Computed values

1. Ga5N3P2 (R-3m): PBEsol E_f 0.04 eV/atom
2. GeSi2Zr (I4/mmm): PET-OMAD-S (machine-learned potential) E_f -0.36 eV/atom